DFT results

We ran GGA-PBEsol on the (100) face of CuIr$_2$Mg$_3$ (space group Cmmm, No. 65) (4.3 Å thick film) and found that its electronic density of states near the Fermi level (within about 0.2 eV) is 0.570 states/eV per atom. We ran LDA on the (100) face of Ni$_3$V (space group Pmmn, No. 59) (8.1 Å thick film) and found that its electronic density of states near the Fermi level (within about 0.2 eV) is 0.922 states/eV per atom. When the (100) face of AuPtW (space group P4/nmm, No. 129) (9.7 Å thick film) is calculated with r²SCAN, the electronic density of states near the Fermi level (within about 0.2 eV) is 0.540 states/eV per atom. When the (110) face of ZnAg$_2$Sc (space group P4mm, No. 99) (4.7 Å thick film) is calculated with N12, the electronic density of states near the Fermi level (within about 0.2 eV) is 0.902 states/eV per atom. We ran vdW-DF-cx on a (001) thin film of Ni$_3$Rh$_2$ (approximately 13 Å thick, {110} in cubic notation, with cobalt replacing the outermost nickel) and found that its electronic density of states near the Fermi level (within about 0.2 eV) is 1.540 states/eV per atom, its electron spin polarization in an energy window around E$_F$ is -19.63 % and its max. atomic spin moment m$_s$ is 1.832 μ_B. When Al$_2$Ga$_3$Y (space group P$\bar{3}$m1, No. 164) is calculated with r²SCAN, the electronic density of states near the Fermi level (within about 0.2 eV) is 0.196 states/eV per atom. When a (010) film of Sc2Ni2Zn (about 8 Å thick (on the ordered crystal's own axes), with Co for the outermost Ni) is calculated with optPBE-vdW, the electronic density of states near the Fermi level (within about 0.2 eV) is 0.796 states/eV per atom. When the (010) face of SnZn$_5$Sc$_6$ (space group Cmmm, No. 65) (14.2 Å thick film) is calculated with GGA-PBEsol, the electronic density of states near the Fermi level (within about 0.2 eV) is 1.054 states/eV per atom. We ran HISS on Al$_4$Ti$_2$Y (space group I4/mmm, No. 139) and found that its electronic density of states near the Fermi level (within about 0.2 eV) is 0.592 states/eV per atom. When the (11-20) surface of LaYZn2In2 (space group P-3m1) (9.3 Å film) is calculated with r²SCAN, the electronic density of states near the Fermi level (within about 0.2 eV) is 0.680 states/eV per atom. When Y$_3$MnAl$_3$Ge$_2$ (space group P$\bar{6}$2m, hexagonal) is calculated with HISS (remark: not the ground state), the electronic density of states near the Fermi level (within about 0.2 eV) is 0.331 states/eV per atom, the electron spin polarization in an energy window around E$_F$ is 11.27 % and the max. atomic spin moment m$_s$ is 3.967 μ_B. When GaPt$_6$Ba$_2$As (space group R$\bar{3}$m, No. 166) is calculated with GGA-PBEsol, the electronic density of states near the Fermi level (within about 0.2 eV) is 0.437 states/eV per atom, the isotropic shear modulus μ (Hill approximation) is 28.90 GPa, the polycrystalline Young's modulus (Hill) is 80.10 GPa, the C$_{11}$ is 184.7 GPa, the C$_{12}$ is 90.88 GPa and the C$_{13}$ is 88.40 GPa.